Computed values

Crystal  Space group  Method  Result
LiCuInAlTe₄  I4̄, No. 82  PET-MAD-S 1.6+D3(BJ) (machine-learned potential)  isotropic shear modulus μ (Hill approximation) 16.42 GPa; Hill-averaged Young's modulus 43.26 GPa; elastic stiffness constant C11 51.87 GPa; elastic stiffness constant C12 32.41 GPa; elastic stiffness constant C13 33.11 GPa; elastic stiffness constant C33 54.94 GPa
Sr₄SbAs  Cmcm, No. 63  DFT-PBEsol  isotropic shear modulus μ (Hill approximation) 22.03 GPa; Hill-averaged Young's modulus 53.53 GPa; highest Γ-point phonon frequency of the simulation cell 160.4 cm⁻¹; ΔH_mix relative to Sr₂Sb (I4/mmm) and Sr₂As (I4/mmm) 13.52 meV per atom; Poisson's ratio (Voigt–Reuss–Hill average) 0.215; polycrystalline longitudinal elastic wave velocity vl 3.686 km/s